La₆Al₂CN [Fm3̄m, No. 225] by r²SCAN => E_form -0.6 eV/atom
pyrite-type SnO2 [Pa-3] by GGA-PBE => G-modulus 99 GPa, modulus of elasticity 253 GPa [observed: SnO2 (P42/mnm): shear modulus 101.7 GPa, Young's modulus 263 GPa (298 K)]
VF3 [Imma] by r²SCAN+U+rVV10 fit to orders, Monte Carlo => Néel point from a spin-model fit to magnetic orders 87 K
BaLuCuSe₃ [Cmcm, No. 63] by HSEsol => mean atomic volume 24 Å³ per atom